Calculated properties

Calculations on the (10-1) surface plane of AgGaP2S6 [P21] with r2SCAN+rVV10 (remark: perhaps lowered by a distortion) yield a surface formation energy of 0.37 J/m².
Calculations on the (110) surface plane of Ag2In2SiS6 [Cc] with r2SCAN+rVV10 (remark: may be polar) yield a surface formation energy of 0.57 J/m².
Calculations on the (100) surface plane of YSc2TlN [P4/mmm] with DFT (r2SCAN) yield a surface formation energy of 1.35 J/m².
With DFT (r2SCAN), we obtain for the (11-26) surface plane of GeSi [R-3m] a surface formation energy of 1.30 J/m².